Computed values

hybrid DFT (HSE06) predicts that ZrScRh₁₀ (No. 12) (uniaxially strained by -2.25% along [100]) has an average volume per atom of 14.3 Å3/atom.
DFT (PBEsol) predicts that Ba₂GeSiN₄ (No. 82) has a lowest q = 0 optical phonon frequency ν_opt (minus sign if imaginary) of 109.1 cm⁻¹, an ε∞ (isotropic average) of 6.283, a mean long-wavelength refractive index of 2.507 and a refractive index difference ne − no of -0.119.
DFT (PBEsol) predicts that Eu₄SSe₂Te (No. 65) (remark: without LO-TO splitting) has a highest phonon wavenumber at q = 0 (without LO–TO splitting) of 216 cm⁻¹.
AFQMC predicts that KAuC₂ (No. 123) has an E_coh of 4.723 eV atom⁻¹.
DFT (PBEsol) predicts that K₃LuTa₂O₈ (No. 164) (remark: doubtful) has a direction-averaged hole mass mh (harmonic mean) of 3.711 m_0.
HISS+SOC predicts that Ba5Bi2O2 (P4/mmm) has an average volume per atom of 34.1 Å3/atom.
DFT (r2SCAN) gives Sc₂CoAg (No. 123) (pressurized to 1.5 GPa) a net spin moment of 0.16 μB/atom.
SG4 predicts that PtAu₃ (No. 12) (-2.4% (001) biaxial strain) has an average volume per atom of 16.2 Å3/atom.